DFT results

formula	space group	case	theory	result
HgK2SiSe4	I-42m	-	PET-MAD-S 1.6 (machine-learned potential)	formation enthalpy -0.92 eV/atom
Al3NiCoRu	P4mm	biaxially strained by +2% in the (110) plane	HSE03	cell volume per atom 12.5 Å3/atom